Calculated properties

When SiGe [Pm] (+2% biaxial strain in the (001) plane) is calculated with DFT (PBE), the maximum first-shell Si–neighbour separation r_max is 2.475 angstrom and the out-of-plane strain normal to (001) is -0.618 %. We ran DFT (PBEsol) on MoCrSi2 [P21, No. 4] (-1.6% equibiaxial strain in (001)) and found that its maximum first-shell Si–neighbour separation r_max is 3.076 angstrom and its out-of-plane strain normal to (001) is 1.221 %. We ran DFT (PBEsol) on IrNi7Si8 [Cm, No. 8] (external pressure of 4 GPa) and found that its maximum first-shell Si–neighbour separation r_max is 2.694 angstrom and its volume strain ε_V is -1.987 %. When ordered Zr0.5Ti0.5Si [Pmmm, No. 47] (external pressure of 3 GPa) is calculated with DFT (PBE), the maximum first-shell Si–neighbour separation r_max is 2.924 angstrom and the volume strain ε_V is -2.471 %.